Task: estimate the hybrid DFT (HSE06) result for a Ta substitutional on vanadium in vanadium monoselenide (space group Cmcm, No. 63) (1/16 substitution).
Answer: calculated widest gap near the Fermi level 1.404 eV, calculated gap between filled and empty levels 1.404 eV, net spin moment of the cell 0.000 μB and largest spin moment on one atom 2.616 μB

Q: What does hybrid DFT (HSE06) give for a neutral As vacancy (4-fold site) in Y2Ni4ZnAs3 (space group P-4m2, No. 115) (supercell size: 30 atoms)?
A: The density of states within about 0.4 eV of the Fermi level is 0.404 states/eV per atom.

Q: What does HSE03 give for LaIrZn (001) (space group Pnma, No. 62) (film 12.3 angstroms in thickness)?
A: The calculated band gap is 0.00 eV.

Task: estimate the hybrid DFT (HSE06) result for BaBiS2F (100) (space group P4/nmm, No. 129) (film 6.3 angstroms in thickness).
Answer: ionization potential 4.47 eV

Task: estimate the DFT-LDA result for Ag2CuSnS4 (space group I-4, No. 82).
Answer: density of states within about 0.4 eV of the Fermi level 0.556 states/eV per atom

Task: estimate the MEAM (force field) result for Cr2Co5Ni (space group I4/mmm, No. 139).
Answer: bulk modulus 212 GPa

Task: estimate the DFT (r2SCAN) result for Sr2AgAl (space group P21/m, No. 11).
Answer: volume 32.9 Å³ per atom

Q: What does r2SCAN+D3(BJ) give for a two-dimensional crystal of HBiSe2O6 (space group Cc, No. 9) (3 ML) (remark: doubtful)?
A: The ionization potential is 5.71 eV.

Task: estimate the HSE12s result for a sheet of Te2As2S (space group R-3m) (3 layers).
Answer: electron affinity 3.92 eV

Q: What does DFT (PBEsol) give for the (10-10) surface of 2H-CuAlO2 (space group P63/mmc) (4.9 Å film)?
A: The surface energy is 1.00 J/m².

Task: estimate the DFT (r2SCAN) result for CrPd6Sn (space group P4/mmm).
Answer: lattice constant a 3.959 Å and lattice constant c 7.851 Å

Q: What does PET-OMat-S (machine-learned potential) give for the (311) surface of Ni3Si (space group Pm-3m) (4.2 Å film)?
A: The surface energy is 2.13 J/m².